DFT results

B2 cobalt aluminide (Pm-3m), neutral cobalt-site vacancy (V_Co), 32-atom cell, Co-rich growth conditions | LDA (remark: doubtful: it includes the strain energy of another functional's geometry) | energy of formation 1.51 eV